Calculated properties

ZrRuCoP2 (space group I-4m2, no. 119)
functional: DFT (PBEsol)
resistivity times mean free path, ρλ (in the basal plane): 15.89 10⁻¹⁶ Ω m²
resistivity times mean free path, ρλ (along c): 8.460 10⁻¹⁶ Ω m²
Poisson's ratio (Hill average): 0.307
longitudinal speed of sound in a polycrystal: 6.792 km/s
transverse speed of sound in a polycrystal: 3.581 km/s
elastic Debye temperature: 501.9 K

Sr2SiF8 (space group C2/m)
functional: TM
volume: 14.0 Å³/atom

AgNi2VS4 (space group P-42m, no. 111), [110] axis strained uniaxially by +2.4%
functional: HSE06 hybrid DFT
largest spin moment on one atom: 0.966 μB
energy relative to the unstrained cell: 1.504 meV/atom
uniaxial stress, positive in tension: 0.916 GPa

AlSbO4 (space group Cmmm, no. 65)
functional: HSE06 hybrid DFT
remark: doubtful: it includes the strain energy of another functional's geometry
formation energy: -2.19 eV/atom